Simulation summary

When the etch step (*Si)2(*SiI)SiI + H2O(g) → (*Si)2(*SiI)Si(OH) + HI(g) (H2O replacing I) on dimerized Si(100)-(2×1) with one terminal Si-I bond per dimer atom (simulation cell of 1.18 nm²) is calculated with HSE06-D3(BJ)//r2SCAN+rVV10 (remark: r2SCAN+rVV10 missed its lab check on barriers; a higher saddle may lie on the way; includes the strain of a crowded layer), the activation barrier (from the adsorbed state) is 1.06 eV, the transition-state energy (relative to the separated reactants) is 0.88 eV, the reverse barrier (from the adsorbed products) is 1.04 eV and the overall barrier (largest rise from any state to a later one, desorption included) is 1.06 eV. When the reaction N-AlMeCl* + NH2 → N-AlCl(NH2)* + Me (ligand's substitution by a radical; following N-H* + AlMe2Cl → N-AlMeCl* + CH4; the grafted Al is bonded to one N and one NH2 of the surface) on (10-10)-oriented AlN functionalized with a single NH2 at every surface Al site and a single H at every surface N site (in-plane supercell area of 0.93 nm²) is calculated with HSE06-D3(BJ)//r2SCAN+rVV10 (remark: not checked against measurements), the activation barrier (from the adsorbed state) is 0.97 eV, the transition-state energy (relative to the separated reactants) is 0.77 eV and the reverse barrier (from the adsorbed products) is 2.09 eV. We ran r2SCAN+rVV10 on the ligand transfer F* + BCl3 → Cl* + BFCl2, which hands Cl to a top Al atom (originally bonded to 2 O and 2 F; already with 1 Cl in place of as many F) on fluorinated α-Al2O3(0001) with 10.2×10¹⁴ F/cm² (surface area of 1.37 nm² per cell) (remark: this method missed its lab check on barriers; a lower path may exist; the saddle may be that of another motion; the starting surface has a lower form) and found that its activation barrier (from the adsorbed state) is 2.46 eV, its transition-state energy (relative to the separated reactants) is 1.95 eV, its reverse barrier (from the adsorbed products) is 1.61 eV and its overall barrier (largest rise from any state to a later one, desorption included) is 2.46 eV. We ran RPBE//r2SCAN+rVV10 on the reaction O-H* + HfCp(NMe2)3 → O-Hf(C5H5)(NMe2)2* + HNMe2 (first ligand exchange) on hydroxylated hexagonal La2O3(0001), with 10.0 OH per nm² (in-plane supercell area of 1.20 nm²) (remark: r2SCAN+rVV10 missed its lab check on barriers) and found that its activation barrier (from the adsorbed state) is 0.14 eV, its transition-state energy (relative to the separated reactants) is 1.50 eV, its reverse barrier (from the adsorbed products) is 0.78 eV and its overall barrier (largest rise from any state to a later one, desorption included) is 1.50 eV. When the etch step (*Ge)SiH3 + HF(g) → *GeH + SiH3F(g) (HF breaking the last Si-Ge back bond) on Ge(111), with one H on each top Ge atom (1.25 nm² cell) is calculated with RPBE//r2SCAN+rVV10 (remark: r2SCAN+rVV10 missed its lab check on barriers), the activation barrier (from the adsorbed state) is 1.52 eV, the transition-state energy (relative to the separated reactants) is 1.54 eV and the reverse barrier (from the adsorbed products) is 2.31 eV. When the reaction Si-Si + HCl → Si-Cl + H-Si of one molecule with one Si-Si bond in hydrogenated amorphous silicon, with 10% H (modelled as H12Si108) (at the bond with the lowest transition state found) is calculated with r2SCAN+rVV10 (remark: barely checked against measurements; a learned potential made the glass; probably about 0.2 eV too low, to judge by coupled cluster on molecules; the molecule may have easier ways to react; the attacked bond doesn't fully break), the activation barrier (from the molecule's lowest state beside the bond) is 0.11 eV. We ran HSE06-D3(BJ)//r2SCAN+rVV10 with a CCSD(T) cluster correction on the reaction O-SiH2(NHtBu)* + N2O → O-SiH(NHtBu)(OH)* + N2 (oxidant's insertion; following O-H* + SiH2(NHtBu)2 → O-SiH2(NHtBu)* + tBuNH2; the grafted Si is bonded to one O of the surface) on α-cristobalite SiO2(101) with 4.9 single silanols per nm² (1.63 nm² cell) (remark: not checked against measurements; a lower path may exist) and found that its activation barrier (from the adsorbed state) is 2.17 eV, its transition-state energy (relative to the separated reactants) is 1.88 eV, its reverse barrier (from the adsorbed products) is 6.83 eV and its overall barrier (largest rise from any state to a later one, desorption included) is 2.17 eV. We ran rev-vdW-DF2//r2SCAN+rVV10 on the reaction Cl* + H* → HCl(g) (recombinative desorption) at neighbouring atoms of two dimers in one row (Si-Cl and Si-H) on Si0.25Ge0.75(001)-2×1 with co-adsorbed H on surrounding sites (A = 2.51 nm² per surface cell) (remark: r2SCAN+rVV10 missed its lab check on barriers; a lower path may exist; one random arrangement of the alloy) and found that its activation barrier is 2.75 eV, its reverse barrier (from the adsorbed products) is -0.10 eV and its overall barrier (largest rise from any state to a later one, desorption included) is 3.09 eV.